DFT-HSE06 gives Ba2CuInO3S (space group P4/nmm) (+3% shear strain between [110] and [001]) a median of the energy distribution of optical transitions of 7.784 eV.

DFT-r2SCAN gives monoclinic LaIn2BiSe4 (space group P2/m) ((010) biaxial strain, ε = -1.2%) a median of the energy distribution of optical transitions of 2.923 eV, a strain energy per atom of 2.021 meV per atom and an average in-plane stress (tensile positive) of -0.872 GPa.

G0W0+BSE gives K2MgCl2I2 (space group I4/mmm) (at 1 GPa) a median of the energy distribution of optical transitions of 8.572 eV.

LAK gives CsKGe2P2 (space group P3m1) a median of the energy distribution of optical transitions of 4.261 eV.

WC gives cubic RbBaP (space group F-43m) a median of the energy distribution of optical transitions of 3.247 eV.

r2SCAN+D3(BJ) predicts that rhombohedral Sn2O3H2 (space group R-3) has a median of the energy distribution of optical transitions of 7.660 eV.

DFT-r2SCAN gives monoclinic NaZrPO5 (space group C2/c) a median of the energy distribution of optical transitions of 10.54 eV.

DFT-r2SCAN predicts that Ir8Te5S7 (space group P1) (+2.4% biaxial strain in the (001) plane, other dimensions held) has a median of the energy distribution of optical transitions of 2.086 eV, a strain energy per atom of 22.89 meV per atom and an average in-plane stress (tensile positive) of 7.670 GPa.